Calculations on a Cl atom (in Cl5Si2; bonded to Si; one of 5 alike) of the adsorbed product of the step O-H* + Si2Cl6 → O-Si(SiCl3)Cl2* + HCl (SiCl3 = trichlorosilyl) on OH-terminated GaN(0001) with H₂O replacing OH on one in four of the top Ga atoms (θ = 0.95 nm⁻²) with r²SCAN+rVV10 (remark: the slab has an unscreened polarization field; the surface is metastable, as it has a lower form; the product may have lower forms) yield a length of the Cl–Si bond of 2.04 angstrom and a height above the topmost non-hydrogen atom of the adsorbate-free surface of 2.7 angstrom.
Calculations on a Cl atom (in Cl3Si; bonded to Si, and to Hf of the surface) of the adsorbed product of the step SiCl4 → SiCl3* + Cl* on HfO₂(1̄11) (monoclinic, clean surface) (θ = 0.76 nm⁻²) with r²SCAN+rVV10 (remark: the product may have lower forms) yield a length of the Cl–Si bond of 2.09 angstrom, a bond length between adsorbate Cl and surface Hf of 2.95 angstrom and a height above the topmost non-hydrogen atom of the adsorbate-free surface of 1.7 angstrom.
With r2SCAN meta-GGA, we obtain for a complex of chlorine replacing carbon and scandium replacing silicon in 4H-SiC (4H polytype, -1 charge state, C1 symmetry) a defect bond length d_Cl-Si (shortest) of 2.151 angstrom and a net μ_spin of 1 Bohr magnetons.